Computed values

When the reaction COOH* → CO* + OH* on Ru(10-11) is calculated with optB88-vdW//rev-vdW-DF2 (remark: the same calculation in rev-vdW-DF2 missed its lab check), the forward activation barrier from the adsorbed reactant is 0.47 eV.
We ran r2SCAN+rVV10 on the reaction Al-O + HF → Al-F + H-O of one molecule with one Al-O bond in vitreous Zr₂Al₂O₇ (at one 1.75 Å bond picked for a low transition state, with the attacked Al bonded to 4 O, and the leaving O to 2 Al and 1 Zr at angles of 108° and 112° to the bond, in the product) (remark: a learned potential made the glass; other bonds change too; the molecule falls apart with no barrier; the attacked bond doesn't fully break) and found that its Bader charge on Al at the site of attack is 2.52 e, its atoms-in-molecules (AIM) net charge of the leaving oxygen is -1.48 e, its partial charge (Bader) on the molecule's F is -0.88 e and its partial charge (Bader) on the transferred H is 0.64 e.
When interstitial N in tetragonal PbTiO3 in P4mm is calculated with DD-RSH-CAM (remark: a lower state may be missing; this method missed its lab check on levels), the ZPL (h⁺ capture at q = -1) is 2.00 eV, the Franck–Condon shift for hole capture at charge -1 is 1.00 eV, the average phonon energy for hole capture in charge state -1 is 76 meV, the lower bound on the electron–phonon coupling strength (Huang–Rhys S) for hole capture at defect charge -1 is 13.3, the classical barrier for nonradiative hole capture in charge state -1 is 0.25 eV and the free-to-bound emission peak (radiative hole capture, initial q = -1) is 1.00 eV.
When the reaction HCl* + O* → OH* + Cl* on Ni/Si-terminated NiSi(111) precovered with 10.4 O per nm² (1.16 nm² cell) is calculated with optB88-vdW//rev-vdW-DF2 (remark: the same calculation in rev-vdW-DF2 missed its lab check on clean surfaces' barriers; the surface itself rearranges; the layer rearranges into a lower form than its reference; an adsorbed state may be short-lived; the layer has a lower arrangement that the search missed; the layer rearranges into a higher form than its reference, and a lower one may exist; the search may have missed a lower arrangement of the layer; may include a further rebuilding of the surface; the top lies below the separated reactants or products), the reverse activation energy relative to the separately adsorbed products is 0.37 eV.
When an In atom (with a share of the trapped electrons; neighbours O at 2.12, 2.23, 2.25 and 2.28 Å; H at 2.03 Å; nearest metal Ga at 2.76 Å; 1.98 Å from the defect) at an O vacancy holding one H (charge -1; as H on metal; the missing O was bonded to 3 In and 1 Ga; nearest metals Ga at 1.4 Å, In at 2.0 Å, In at 2.5 Å, In at 3.6 Å and Ga at 3.9 Å) in amorphous In-Ga-Zn oxide (In:Ga:Zn = 3:1:1) is calculated with DFT-r2SCAN (remark: not checked against measurements; a learned potential made the glass; metals trap two of the electrons, and in HSE06 such forms are almost never as stable as charge +1; without the cell's charged background, about 0.2 eV higher per unit of positive charge; with the core hole its sign may differ), the In 1s binding energy shift in the initial-state approximation, relative to the In mean in the pristine film is 0.35 eV and the defect-induced initial-state shift in the In 1s binding energy of the same atom is 0.51 eV.
When an O atom (bonded to 2 In and 2 Zn; 3.80 Å from the defect) at interstitial H (charge +1; as a hydroxyl; nearest metals Ga at 2.6 Å, In at 2.6 Å, Zn at 2.6 Å, Zn at 2.9 Å and Ga at 3.2 Å) in amorphous-phase InGaZnO₄ is calculated with HSE06 on r2SCAN geometries (remark: such values missed their lab check; a learned potential made the glass; includes a lasting rearrangement of the glass), the ¹⁷O NMR quadrupolar coupling parameter C_Q is -3.13 MHz.
We ran DFT-r2SCAN on NiAl (CsCl prototype), Σ3 (112)[1-10] symmetric tilt grain boundary, W on Ni site (segregation site: most open Ni, boundary area per solute atom = 0.80 nm²) (remark: not checked against measurements) and found that its solute segregation energy, referenced to a substitutional site in bulk NiAl (negative values favour segregation) is -0.59 eV.
When near-interface regular Ga–O bond, a-Al₂O₃ on a-InGaZn₄O₇ (0.3 Å into the amorphous InGaZn4O7 from interface 1, total charge 0, reaction: Ga-O + H2 → Ga-H + H-O) is calculated with r2SCAN+rVV10 + transition-state theory with a kT/h prefactor (remark: one path at one site in one model; an end point may not be fully relaxed; the products have a lower arrangement; not checked against measurements), the log10 k_−1 (k_−1 in s⁻¹, reverse step, ZPE-corrected) at 125 °C is 10.8 and the log10 k_−1 (k_−1 in s⁻¹, reverse step, ZPE-corrected) at 400 °C is 11.9.